Calculations on Cs2BaIn2Br6 (C2/m) with HSE06 yield a calculated energy gap of 3.25 eV.
Calculations on NpRb6O6 (R-3) with HSE06 yield a calculated energy gap of 3.48 eV.